First-principles data

SiO₂ on 4H-SiC(0001) and (000-1) (model 2), O atom (bonded to 2 Si at 1.63 to 1.64 Å with an angle of 125°; 3.1 Å from the defect's centre; 2.6 Å into the amorphous SiO2 from the interface at the Si face (0001) of 4H-SiC) at a Si dangling bond (backed by three C) with added F (charge 0; 0.1 Å into the 4H-SiC from the interface at the Si face (0001) of 4H-SiC) in a stack / r²SCAN ΔSCF on HSE06 geometries (remark: atoms' shifts narrowly missed their lab check; one small model of the interface) / O 1s chemical shift relative to the same atom in the absence of the defect -0.12 eV
clean (0001) surface of ruthenium, reaction hexyne → C6H9* + H* (by C-H scission; hexyne = 3-hexyne), 1.01 nm² of surface per supercell / optB88-vdW//r²SCAN+rVV10 (remark: r2SCAN+rVV10 missed its lab check on barriers) / surface reaction barrier starting from the adsorbed state 0.42 eV / transition-state level, with the zero of energy at the separated reactants -2.62 eV
gas-phase dissociative ionization e⁻ + HfF4(NCMe) → HfF4⁺ + MeCN + 2 e⁻, NCMe: acetonitrile / r²SCAN-D4//ωB97X-D3(BJ) (remark: not checked against measurements) / 0 K thermochemical threshold energy 14.53 eV
PtSi [Pnma], interstitial N / RPBE + defect scattering theory (remark: not checked against measurements; the crystal distorts easily, so it may depend on the cell; a host atom left its site as it relaxed) / Tr(Δρ_0)/(3c) (c → 0) 39.8 μΩ cm per at.%